DFT results

Compound & Symmetry & Case & Theory & Remark & Result \\
\hline
Ni3Ge2 & R-3m & (0001) surface, 12.2 Å film & vdW-DF-cx & doubtful: it includes the strain energy of another functional's geometry & surface energy 1.70 J/m2 \\
CoAsS & Pmn2$_{1}$ & oxygen incorporated on the sulfur sublattice (O$_\text{S}$), 1 in 8 & DFT-PBEsol & - & substitution energy 0.14 eV \\
KYIn$_{2}$Br$_{6}$ & R3 & - & DFT-HSE06 & - & calculated widest gap near the Fermi level 3.851 eV; calculated gap between filled and empty levels 3.851 eV \\
ZnIn$_{2}$ & Fm-3m & neutral zinc on the indium site (Zn$_\text{In}$), 24-atom cell & HISS & doubtful & density of states within about 0.4 eV of the Fermi level 0.293 states/eV per atom \\
GaAl$_{2}$N$_{2}$P & P3m1 & neutral vacancy on the nitrogen sublattice (V$_\text{N}$) (next to 1 Al and 3 Ga), 24-atom cell, from the pure elements & r2SCAN+SOC & - & formation energy 3.12 eV \\
VCo$_{4}$Ga$_{3}$ & - & (100)-cut slab, about 8 Å thick ({110} on the underlying cubic axes) & MVS & doubtful & work function 4.75 eV \\
Mg2CdZnO4 & I-42m & (100) surface, 11.8 Å film & DFT (LDA) & - & calculated smallest direct gap 0.276 eV \\
K$_{3}$CrH$_{6}$ (1 1 0) surface & Fm-3m & 11.9 Å film & DFT-PBEsol & - & largest spin moment on one atom 2.233 μB \\
A-site-ordered spinel CuGaCr$_{4}$S$_{8}$ & - & neutral copper on the chromium site (Cu$_\text{Cr}$), 28-atom cell & DFT-PBEsol & not the ground state; doubtful: the moment doesn't fit the electron count, so bands are partly filled on this k-mesh & density of states within about 0.4 eV of the Fermi level 0.340 states/eV per atom; spin polarisation near the Fermi level 65.13 %; net spin moment of the cell 18.8 μB; largest spin moment on one atom 2.676 μB \\
Al$_{3}$P$_{2}$As & P3m1 & germanium incorporated on the arsenic sublattice (Ge$_\text{As}$), 1 in 4 & DFT-r2SCAN & - & lattice constant a 3.904 Å; lattice constant c 9.694 Å; mean distance from the doped site to its 4 nearest neighbours 2.454 Å; change in volume per atom 0.332 % \\
Pd$_{5}$InSe & P4/mmm & sulfur incorporated on the selenium sublattice (S$_\text{Se}$), 1 in 4 & DFT-HSE06 & - & density of states within about 0.4 eV of the Fermi level 0.314 states/eV per atom \\
FeWO$_{4}$Cl & P4/nmm & nanosheet, 1 layer & rVV10 & not the ground state & cleavage energy 0.48 J/m2 \\
PtB (1 0 0) surface & I4/mmm & 3.8 Å film & DFT-r2SCAN & doubtful & density of states within about 0.2 eV of the Fermi level 0.418 states/eV per atom \\
La$_{6}$In$_{2}$NO & Fm-3m & germanium incorporated on the indium sublattice (Ge$_\text{In}$), 1 in 8 & DFT-HSE06 & - & density of states within about 0.4 eV of the Fermi level 0.396 states/eV per atom \\
Zr$_{3}$Nb$_{2}$CN$_{4}$ & Cm & neutral vacancy on the zirconium sublattice (V$_\text{Zr}$) (site 2 of 3), 30-atom cell, from the pure elements & SevenNet-l3i5 (machine-learned potential) & - & formation energy 2.49 eV \\
LaRhPF & P4/nmm & (100) surface, 3.9 Å film & DFT-PBEsol & doubtful & work function 3.73 eV \\
Hf$_{3}$Pd$_{2}$NiGaAl$_{2}$ (0 1 0) surface & Amm2 & 18.2 Å film & mBEEF & - & work function 4.12 eV \\
Li$_{6}$Be$_{3}$SiGe$_{2}$ & Imm2 & - & DFT-r2SCAN & - & volume 12.2 Å³/atom \\
ordered Mg$_{0.5}$Cd$_{0.5}$S$_{0.25}$Te$_{0.75}$ (0 1 0) surface & Cm & 4.4 Å film & DFT-PBEsol & - & ionization potential 5.81 eV \\
Sr3Ca3Sn10 & C2 & - & DFT-r2SCAN & - & density 5.396 g/cm³; mean distance to the nearest neighbour 3.133 Å; lattice constant a 8.493 Å; lattice constant b 10.55 Å; lattice constant c 10.79 Å; β of the conventional cell 90.34 ° \\
TlCdInBr6 & - & (11-20) film, about 10 Å thick & DFT (LDA) & - & electron affinity 4.35 eV \\
SrRuP2O8 & C2/m & N substituting for O (site 1 of 3), 12.5% N & DFT-PBEsol & - & density of states within about 0.4 eV of the Fermi level 0.239 states/eV per atom; spin polarisation near the Fermi level 25.68 %; net spin moment of the cell 1.002 μB; largest spin moment on one atom 0.432 μB \\
BaGeOsO$_{6}$ (11-20) surface & P312 & 10.3 Å film & DFT-HSE06 & - & electron affinity 4.58 eV \\
TiNbNi & Ima2 & - & DFT-r2SCAN & - & lattice constant a 4.858 Å; lattice constant b 6.095 Å; lattice constant c 6.100 Å \\